The (10-10) surface of Y3Rh2NiIn3 in P-62m (6.4 Å film) was studied in HISS (remark: doubtful: it includes the strain energy of another functional's geometry), where its γ_surf equals 1.42 J m⁻².
Within r²SCAN, the (110) surface of Zr4NiZn3 in P4/mmm (11.5 Å film) is found to have a γ_surf of 1.74 J m⁻².
A (100) slab of CdSn₄Se₅ in No. 87 (d_slab = 4.7 Å) was studied in r²SCAN, where its γ_surf equals 0.32 J m⁻².
Within HISS, a (110) slab of V₃Cr₅ in No. 123 (d_slab = 10.1 Å) (remark: doubtful: it includes the strain energy of another functional's geometry) is found to have a γ_surf of 3.63 J m⁻².
The (10-10) surface of Hf3Ir3GaGe2 in P-62m (11.3 Å film) was studied in r²SCAN, where its γ_surf equals 2.58 J m⁻².
Within HISS, the (10-10) surface of Ba2Mg6Sn3 in P-62m (22.7 Å film) (remark: doubtful: it includes the strain energy of another functional's geometry) is found to have a γ_surf of 0.57 J m⁻².
The (100) surface of Ta4Ru in I4/m (7.2 Å film) was studied in HSE12s (remark: doubtful: it includes the strain energy of another functional's geometry), where its γ_surf equals 3.08 J m⁻².
Within PBEsol, the (100) surface of CaPtGeSi2 in I4mm (6.4 Å film) is found to have a γ_surf of 1.04 J m⁻².
A (110) slab of YZr₂Zn in No. 99 (d_slab = 9.3 Å) was studied in PET-OMat-S (machine-learned potential), where its γ_surf equals 1.06 J m⁻².
The (100) surface of BaMnRhP2 in I-4m2 (7.8 Å film) was studied in PBEsol, where its γ_surf equals 1.38 J m⁻².
Within BEEF-vdW, a (100) slab of TaB₂ in No. 141 (d_slab = 4.8 Å) (remark: doubtful: it includes the strain energy of another functional's geometry) is found to have a γ_surf of 2.85 J m⁻².
The (100) surface of PbCdZn2Se4 in I-4 (12.2 Å film) was studied in PBEsol (remark: doubtful: the cells may differ in a second way, such as a distortion that only some of them made, so their differences needn't come from the stated change), where its γ_surf equals 0.54 J m⁻².
Within r2SCAN+rVV10, the (100) surface of CaNiAsN in P4/nmm (3.7 Å film) is found to have a γ_surf of 1.25 J m⁻².
Within PBEsol, a (100) slab of Mn₃Ga₂Al₂ in No. 12 (d_slab = 4.0 Å) is found to have a γ_surf of 1.83 J m⁻².
Within LDA, a (100) slab of TlNi₃O₆ in No. 12 (d_slab = 9.4 Å) (remark: doubtful: it includes the strain energy of another functional's geometry) is found to have a γ_surf of 1.20 J m⁻².
Within SOGGA, the (110) surface of Hf4C3N in P4/mmm (4.6 Å film) (remark: doubtful: it includes the strain energy of another functional's geometry) is found to have a γ_surf of 2.17 J m⁻².